Calculated properties

compound & symmetry & method & remark & directional harmonic mean hole mass ⟨1/m$_h$*⟩⁻¹ [mₑ] \\
\hline
ZnWO4 & P2/c & DFT-r2SCAN & doubtful & 1.612 \\